Calculated properties

Compound & Space group & Case & Theory & Remark & Substitutional energy [eV] \\
\hline
Zr3Ti3NbN7 & Cm & O substituting for N (site 1 of 7), 1 in 21 & BEEF-vdW & doubtful: it includes the strain energy of another functional's geometry & -1.9 \\
In3GaTeSe3 & Cm & Bi substituting for Te (next to 3 In), 1 in 6 & r2SCAN+D3(BJ) & - & 1.5 \\
GeP (germanium monophosphide) & - & Se dopant on a P site in a sheet, 1 in 24 & LDA & doubtful: it includes the strain energy of another functional's geometry & 0.4 \\
NiSi & Pmmn & In substituting for Si, 1 in 16 & HSE06 & doubtful: it includes the strain energy of another functional's geometry & 1.6 \\
SnZn₂SiAs₄ & I4̄, #82 & In dopant on a Zn site (site 1 of 2), 1 in 8 & PBEsol & doubtful & 0.8 \\
Sn₂S₃ (ditin trisulfide) & - & Cl dopant on a S site (2-fold site) in a sheet, 1 in 18 & MACE-MPA-0 (machine-learned potential) & - & -1.0 \\
Sr2Pt5Ag5 & Pmmm & Li substituting for Ag (12-fold site), 1 in 10 & PET-OMat-S (machine-learned potential) & - & -0.7 \\
AlBiF₆ & R3̄, #148 & Hf dopant on a Bi site, 1 in 4 & r2SCAN+rVV10 & - & -3.5 \\
Ni₆FeMn & P4/mmm, #123 & Pd dopant on a Ni site (next to 2 Fe, 2 Mn and 8 Ni), 1 in 24 & PET-OMat-S (machine-learned potential) & - & 0.1 \\
AlNiGe & F4̄3m, #216 & Zn dopant on a Ni site, 1 in 8 & r2SCAN & - & 1.4 \\
La2IrPt3Ga4 & C222 & In substituting for Ga (site 3 of 3), 1 in 12 & PET-OMat-S (machine-learned potential) & - & 1.0 \\
SrMgZn & P-6m2 & Cu substituting for Zn, 1 in 12 & HSE06 & doubtful & 0.4 \\
CoFe₃Nb₂ & R3̄m, #166 & Au dopant on a Co site, 1 in 4 & LDA & doubtful: it includes the strain energy of another functional's geometry & 0.9 \\
Ta₂Sr₃O₇ & I4/mmm, #139 & vanadium dopant on a Ta site, 1 in 4 & r2SCAN & - & -1.6 \\
GaSnTlF₆ & P3, #143 & Pb dopant on a Sn site, 1 in 6 & N12 & doubtful: it includes the strain energy of another functional's geometry & -0.2 \\
Fe2Si & P-3m1 & V substituting for Fe (next to 2 Fe and 6 Si), 1 in 24 & SevenNet-l3i5 (machine-learned potential) & - & 0.1 \\
Mg2Ga & P31c & Cd substituting for Ga (site 1 of 2), 1 in 18 & AM05 & doubtful: it includes the strain energy of another functional's geometry & 0.2 \\
AlZn₂Rh₄Hf & P4/mmm, #123 & Pt dopant on a Rh site, 1 in 16 & PBEsol & - & -0.2 \\
Sn₃Ge₃Si₂ & Pm, #6 & In dopant on a Sn site (next to 1 Ge, 1 Si and 2 Sn), 1 in 12 & PBEsol & - & 0.2 \\
Zn₃Be₃SeTe₅ & P3m1, #156 & I dopant on a Te site (site 5 of 5), 1 in 15 & HSE06 & doubtful: it includes the strain energy of another functional's geometry & 2.0 \\
TiCu₂AgS₄ & I4̄2m, #121 & Se dopant on a S site, 1 in 16 & HSE06 & - & 0.1 \\
Pb2SnS2Se & Pm & As substituting for S (site 4 of 4), 1 in 8 & LDA & doubtful: it includes the strain energy of another functional's geometry & 1.3 \\
BiMgRb & P4/nmm, #129 & Te dopant on a Bi site, 1 in 8 & TM & - & -0.4 \\
β-tricalcium dinitride & - & Bi dopant on a Ca site, 1 in 18 & r2SCAN & - & 2.8 \\
Ti₂Si₃ & Fmmm, #69 & Sc dopant on a Ti site (11-fold site), 1 in 12 & LDA & doubtful: it includes the strain energy of another functional's geometry & -0.3 \\
Cu₂Au₃Ge & P4/mmm, #123 & Sb dopant on a Ge site, 1 in 4 & PBEsol & doubtful & 0.2 \\
ZrHf₃Se₅Te₃ & P1, #1 & Nb dopant on a Hf site (next to 4 Se and 2 Te), 1 in 6 & SevenNet-l3i5+D3(BJ) (machine-learned potential) & - & 1.8 \\
ZnCd₃Se₃Te & Pm, #6 & Au dopant on a Zn site, 1 in 4 & PET-OMat-S (machine-learned potential) & - & 1.6 \\
CaCuO2 & P4/mmm & Sn substituting for Cu, 1 in 8 & HSE06 & doubtful: it includes the strain energy of another functional's geometry & -0.6 \\
chalcopyrite ZnSnP2 & I-42d & F substituting for P, 1 in 16 & PBEsol & - & -2.0 \\
Ca₃WO₆ (tricalcium tungstate) & R3̄, #148 & S dopant on an O site (site 2 of 2), 1 in 24 & HSE06 & - & 2.9 \\
GaZn₂CuTe₄ & I4̄2m, #121 & Se dopant on a Te site, 1 in 20 & LDA & doubtful: it includes the strain energy of another functional's geometry & -0.5 \\